Calculations on an O atom (bonded to 2 Ga; 3.34 Å from the defect) at interstitial H (charge +1; as a hydroxyl; nearest metals Ga at 2.3 Å, Zn at 2.4 Å, Zn at 2.8 Å, Ga at 3.0 Å and Ga at 3.3 Å) in amorphous Ga-Zn-O with Ga:Zn = 5:1 with LAK on r²SCAN geometries (remark: such values missed their lab check; a learned potential made the glass) yield an oxygen-17 quadrupolar coupling C_Q of 4.87 MHz.

Calculations on an O atom (bonded to 1 In and 3 Zn; 3.01 Å from the defect) at an O vacancy holding one H (charge +1; as H on metal; the missing O was bonded to 4 Zn; nearest metals Zn at 1.9 Å, Zn at 2.0 Å, Zn at 2.1 Å, Zn at 2.7 Å and Zn at 3.4 Å) in amorphous In-Zn-O with In:Zn = 1:3 with r²SCAN (remark: such values missed their lab check; a learned potential made the glass) yield an oxygen-17 quadrupolar coupling C_Q of -1.91 MHz and an asymmetry parameter η of the electric field gradient tensor of 0.81.

Calculations on an O atom (bonded to 1 In and 2 Ga at 1.83 to 2.16 Å) in amorphous In-Ga-O with In:Ga = 1:5 (undefected host, quenched structure no. 4) with LAK on r²SCAN geometries (remark: such values missed their lab check; a learned potential made the glass; the sign means little, as η is near 1) yield an oxygen-17 quadrupolar coupling C_Q of -3.27 MHz.

With LAK on r²SCAN geometries, we obtain for an O atom (bonded to 2 In and 1 Ga; 3.18 Å from the defect) at an O vacancy (charge +2; the missing O was bonded to 1 In and 2 Ga; nearest metals Ga at 1.8 Å, Ga at 2.3 Å, In at 2.5 Å, In at 3.1 Å and In at 3.4 Å) in amorphous In-Ga-O with In:Ga = 1:1 (remark: such values missed their lab check; a learned potential made the glass; the sign means little, as η is near 1) an oxygen-17 quadrupolar coupling C_Q of -4.18 MHz.

With r²SCAN with semicore states, we obtain for an O atom (bonded to 1 In and 3 Zn at 1.99 to 2.16 Å) in amorphous In-Ga-Zn oxide (In:Ga:Zn = 2:1:3) (defect-free, quenched sample 6) (remark: such values missed their lab check; a learned potential made the glass) an oxygen-17 quadrupolar coupling C_Q of 2.88 MHz.

Calculations on an O atom (bonded to 1 In, 2 Ga and 1 Zn; 3.80 Å from the defect) at interstitial H (charge +1; as a hydroxyl; nearest metals Ga at 2.2 Å, Ga at 2.4 Å, Zn at 2.5 Å, In at 3.0 Å and In at 3.0 Å) in a-InGaZnO (In:Ga:Zn = 3:2:1) with HSE06 on r²SCAN geometries (remark: such values missed their lab check; a learned potential made the glass) yield an oxygen-17 quadrupolar coupling C_Q of 1.19 MHz.

Calculations on an O atom (of a hydroxyl; neighbours Zn at 2.13 Å (which has 5 O), In at 2.21 Å (6 O), Zn at 2.21 Å (5 O); H at 0.965 Å; 0.96 Å from the defect) at interstitial H (charge -1; as a hydroxyl; nearest metals In at 2.7 Å, Zn at 2.7 Å, Zn at 2.7 Å, Ga at 2.9 Å and Zn at 3.0 Å) in amorphous In-Ga-Zn oxide (In:Ga:Zn = 2:1:2) with HSE06 on r²SCAN geometries (remark: such values missed their lab check; a learned potential made the glass; metals trap two of the electrons, and in HSE06 such forms are almost never as stable as charge +1; includes a lasting rearrangement of the glass) yield an oxygen-17 quadrupolar coupling C_Q of -7.17 MHz and an asymmetry parameter η of the electric field gradient tensor of 0.68.

Calculations on an O atom (bonded to 4 Zn; 3.33 Å from the defect) at an O vacancy (charge +2; the missing O was bonded to 1 In, 1 Ga and 2 Zn; nearest metals Ga at 2.2 Å, Zn at 2.2 Å, Zn at 2.3 Å, In at 2.5 Å and Zn at 2.9 Å) in a-InGaZnO (In:Ga:Zn = 1:3:6) with r²SCAN (remark: such values missed their lab check; a learned potential made the glass) yield an oxygen-17 quadrupolar coupling C_Q of -2.88 MHz and an asymmetry parameter η of the electric field gradient tensor of 0.52.

With LAK on r²SCAN geometries, we obtain for an O atom (bonded to 2 In and 1 Ga; 2.82 Å from the defect) at an O vacancy holding one H (charge +1; as H on metal; the missing O was bonded to 2 In and 1 Ga; nearest metals Ga at 1.9 Å, In at 2.1 Å, In at 2.4 Å, Ga at 3.0 Å and In at 3.1 Å) in amorphous In-Ga oxide (In:Ga = 2:1) (remark: such values missed their lab check; a learned potential made the glass) an oxygen-17 quadrupolar coupling C_Q of 5.23 MHz.

Calculations on an O atom (bonded to 1 In, 1 Ga and 2 Zn; 3.06 Å from the defect) at interstitial H (charge +1; as a hydroxyl; nearest metals Ga at 2.5 Å, In at 2.7 Å, Ga at 2.9 Å, In at 3.1 Å and Zn at 3.1 Å) in a-InGaZnO4 model prepared by cooling at 3 K/ps with r²SCAN (remark: such values missed their lab check; a learned potential made the glass) yield an oxygen-17 quadrupolar coupling C_Q of -2.40 MHz and an asymmetry parameter η of the electric field gradient tensor of 0.54.

With HSE06 on r²SCAN geometries, we obtain for an O atom (bonded to 2 Ga and 1 Zn; 2.54 Å from the defect) at interstitial H (charge -1; as H on metal; nearest metals Ga at 1.5 Å, Zn at 2.4 Å, Ga at 2.5 Å, Ga at 2.9 Å and Ga at 3.3 Å) in amorphous Ga-Zn oxide (Ga:Zn = 2:1) (remark: such values missed their lab check; a learned potential made the glass; usually not the lowest form at this charge) an oxygen-17 quadrupolar coupling C_Q of 3.53 MHz.

With LAK on r²SCAN geometries, we obtain for an O atom (bonded to 1 Ga and 3 Zn; 3.14 Å from the defect) at an O vacancy holding two H (charge +2; as one H on metal and a hydroxyl; the missing O was bonded to 1 Ga and 3 Zn; nearest metals Zn at 1.7 Å, Zn at 2.0 Å, Zn at 2.9 Å, Ga at 3.0 Å and Zn at 3.1 Å) in amorphous Ga-Zn-O with Ga:Zn = 1:2 (remark: such values missed their lab check; a learned potential made the glass; includes a lasting rearrangement of the glass) an oxygen-17 quadrupolar coupling C_Q of -2.95 MHz.

With r²SCAN, we obtain for an O atom (bonded to 1 In and 2 Zn; 3.24 Å from the defect) at interstitial H (charge +1; as a hydroxyl; nearest metals Zn at 2.4 Å, In at 2.5 Å, Zn at 2.6 Å, Ga at 2.8 Å and Zn at 3.5 Å) in a-InGaZnO (In:Ga:Zn = 1:3:2) (remark: such values missed their lab check; a learned potential made the glass; the sign means little, as η is near 1) an oxygen-17 quadrupolar coupling C_Q of 2.71 MHz and an asymmetry parameter η of the electric field gradient tensor of 1.

With r²SCAN with semicore states, we obtain for an O atom (bonded to 1 In and 3 Ga at 1.85 to 2.54 Å) in amorphous In-Ga-Zn oxide (In:Ga:Zn = 4:1:1) (defect-free, quenched sample 7) (remark: such values missed their lab check; a learned potential made the glass; the sign means little, as η is near 1) an oxygen-17 quadrupolar coupling C_Q of -3.25 MHz.

With r²SCAN, we obtain for an O atom (bonded to 3 Ga; 3.28 Å from the defect) at an O vacancy (charge +2; the missing O was bonded to 4 Ga; nearest metals Ga at 2.1 Å, Ga at 2.2 Å, Ga at 2.3 Å, Ga at 2.5 Å and Ga at 3.4 Å) in glassy Ga2O3 (remark: such values missed their lab check; a learned potential made the glass; the sign means little, as η is near 1) an oxygen-17 quadrupolar coupling C_Q of 5.36 MHz and an asymmetry parameter η of the electric field gradient tensor of 0.96.

With r²SCAN, we obtain for an O atom (bonded to 2 In and 2 Zn; 3.63 Å from the defect) at an O vacancy with one H 3.3 Å away (charge -1; as H on metal; the missing O was bonded to 2 In and 2 Zn; the metals nearest to the vacant site are In at 1.6 Å, Zn at 1.8 Å, Zn at 2.0 Å, Zn at 2.3 Å and Zn at 3.6 Å) in a-InGaZnO (In:Ga:Zn = 5:1:6) (remark: such values missed their lab check; a learned potential made the glass; it may ionize in a larger cell; metals trap two of the electrons, and in HSE06 such forms are almost never as stable as charge +1) an oxygen-17 quadrupolar coupling C_Q of 2.12 MHz and an asymmetry parameter η of the electric field gradient tensor of 0.87.

With r²SCAN, we obtain for an O atom (bonded to 1 Ga and 2 Zn; 3.75 Å from the defect) at interstitial H (charge +1; as a hydroxyl; nearest metals Zn at 2.4 Å, Zn at 2.5 Å, Zn at 2.5 Å, Zn at 2.6 Å and Zn at 2.6 Å) in amorphous Ga-Zn-O with Ga:Zn = 1:5 (remark: such values missed their lab check; a learned potential made the glass) an oxygen-17 quadrupolar coupling C_Q of 4.39 MHz and an asymmetry parameter η of the electric field gradient tensor of 0.45.

Calculations on an O atom (bonded to 3 In and 1 Zn; 2.43 Å from the defect) at interstitial H (charge -1; as H on metal; nearest metals Zn at 1.7 Å, Ga at 2.0 Å, In at 2.2 Å, In at 2.3 Å and Zn at 2.9 Å) in a-InGaZnO (In:Ga:Zn = 2:3:1) with LAK on r²SCAN geometries (remark: such values missed their lab check; a learned potential made the glass; usually not the lowest form at this charge) yield an oxygen-17 quadrupolar coupling C_Q of -2.07 MHz.

With LAK on r²SCAN geometries, we obtain for an O atom (bonded to 3 Ga; to 3 Ga and 1 Zn without the defect; 3.55 Å from the defect) at an O vacancy holding one H (charge +1; as H on metal; the missing O was bonded to 1 In, 1 Ga and 2 Zn; nearest metals Zn at 1.9 Å, Zn at 1.9 Å, In at 2.2 Å, Ga at 2.5 Å and Ga at 3.6 Å) in a-InGaZnO (In:Ga:Zn = 1:4:1) (remark: such values missed their lab check; a learned potential made the glass) an oxygen-17 quadrupolar coupling C_Q of 4.92 MHz.

With HSE06 on r²SCAN geometries, we obtain for an O atom (bonded to 2 In and 2 Zn; 3.75 Å from the defect) at interstitial H (charge +1; as a hydroxyl; nearest metals Zn at 2.4 Å, Zn at 2.5 Å, Zn at 2.5 Å, In at 2.8 Å and Zn at 2.9 Å) in amorphous In-Zn oxide (In:Zn = 2:1) (remark: such values missed their lab check; a learned potential made the glass) an oxygen-17 quadrupolar coupling C_Q of 1.73 MHz.

With LAK on r²SCAN geometries, we obtain for an O atom (bonded to 4 Zn; 2.90 Å from the defect) at an O vacancy holding one H (charge -1; as H on metal; the missing O was bonded to 1 In, 1 Ga and 2 Zn; nearest metals In at 2.0 Å, Zn at 2.0 Å, Zn at 2.1 Å, Ga at 2.2 Å and Zn at 3.4 Å) in a-InGaZnO (In:Ga:Zn = 1:1:2) (remark: such values missed their lab check; a learned potential made the glass; metals trap two of the electrons, and in HSE06 such forms are almost never as stable as charge +1) an oxygen-17 quadrupolar coupling C_Q of 2.53 MHz.

Calculations on an O atom (bonded to 2 Ga and 2 Zn; 3.23 Å from the defect) at an O vacancy holding one H (charge -1; as H on metal; the missing O was bonded to 2 Ga and 1 Zn; nearest metals Ga at 1.4 Å, Ga at 2.1 Å, Zn at 2.6 Å, Ga at 2.9 Å and Ga at 3.1 Å) in a-InGaZnO (In:Ga:Zn = 1:2:1) with r²SCAN (remark: such values missed their lab check; a learned potential made the glass; it may ionize in a larger cell; metals trap two of the electrons, and in HSE06 such forms are almost never as stable as charge +1) yield an oxygen-17 quadrupolar coupling C_Q of -2.98 MHz and an asymmetry parameter η of the electric field gradient tensor of 0.69.

Calculations on an O atom (bonded to 1 In, 1 Ga and 1 Zn; 3.23 Å from the defect) at interstitial H (charge +1; as a hydroxyl; nearest metals Ga at 2.5 Å, In at 2.6 Å, In at 2.6 Å, In at 2.9 Å and In at 3.1 Å) in amorphous In-Ga-Zn oxide (In:Ga:Zn = 5:1:3) with HSE06 on r²SCAN geometries (remark: such values missed their lab check; a learned potential made the glass) yield an oxygen-17 quadrupolar coupling C_Q of 5.39 MHz.

With r²SCAN, we obtain for an O atom (bonded to 1 In, 1 Ga and 1 Zn; 3.22 Å from the defect) at an O vacancy holding one H (charge -1; as H on metal; the missing O was bonded to 4 In; nearest metals In at 2.1 Å, In at 2.1 Å, In at 2.5 Å, In at 2.6 Å and In at 2.8 Å) in a-InGaZnO (In:Ga:Zn = 3:1:1) (remark: such values missed their lab check; a learned potential made the glass; it may ionize in a larger cell; metals trap two of the electrons, and in HSE06 such forms are almost never as stable as charge +1) an oxygen-17 quadrupolar coupling C_Q of 4.52 MHz and an asymmetry parameter η of the electric field gradient tensor of 0.47.